First-principles data

SevenNet-l3i5 (machine-learned potential) predicts that a neutral Pd vacancy in Pd2AuSi4 (R-3m) (28-atom cell, from the pure elements) has a formation energy of 1.4 eV.
rVV10 gives a neutral Se vacancy (site 2 of 4) in TiPt3Se8 (P-3m1) (36-atom cell, from the pure elements) a formation energy of 1.6 eV.
vdW-DF predicts that neutral Se(Hg) (site 2 of 3) in orthorhombic Cd₃Hg₃SeTe₅ (Pmm2) (24-atom simulation cell, with respect to the elemental phases) (remark: doubtful: it includes the strain energy of another functional's geometry) has a formation energy of 1.3 eV.
DFT (PBEsol) gives a neutral N interstitial in C15 LuRh2 (Fd-3m) (24-atom cell, Lu-rich) a formation energy of 0.8 eV.
r²SCAN+D3(BJ) predicts that a neutral Sb-on-Y antisite (next to 1 Ge, 2 Sb and 3 Se) in Y6Ge2SbSe3 (P-1) (36-atom cell, from the pure elements) has a formation energy of 3.6 eV.
HSE06 hybrid DFT gives neutral Si(Sn) in orthorhombic SnSi₅ (Cmc2₁) (Si-rich case, periodic cell with 36 atoms) (remark: doubtful: it includes the strain energy of another functional's geometry) a formation energy of 0.7 eV.
TM gives neutral Mgᵢ in rhombohedral Mg₂AgO₆I (R3) (40-atom simulation cell, with respect to the elemental phases) (remark: doubtful: it includes the strain energy of another functional's geometry) a formation energy of -2.8 eV.
PET-OMAD-S (machine-learned potential) gives a neutral Au vacancy in InAuAs2 (C2/m) (36-atom cell, from the pure elements) a formation energy of 1.1 eV.
r²SCAN+rVV10+SOC gives neutral Hᵢ in rhombohedral Pb₈SSe₃Te₄ (R-3m) (32-atom simulation cell, with respect to the elemental phases) (remark: doubtful: it includes the strain energy of another functional's geometry) a formation energy of 0.7 eV.
r2SCAN meta-GGA gives a neutral O vacancy in SrMnAsO6 (P312) (27-atom cell, from the pure elements) (remark: doubtful) a formation energy of -0.3 eV.
PET-OMat-S (machine-learned potential) gives neutral Vac(Se) (site 2 of 3) in hexagonal W₃MoS₂Se₆ (P-6m2) (36-atom simulation cell, with respect to the elemental phases) (remark: doubtful: it includes the strain energy of another functional's geometry) a formation energy of 2.8 eV.
DFT (PBEsol) predicts that a neutral Au vacancy (6-fold site) in La3Au8In3 (C2/m) (28-atom cell, from the pure elements) has a formation energy of 0.9 eV.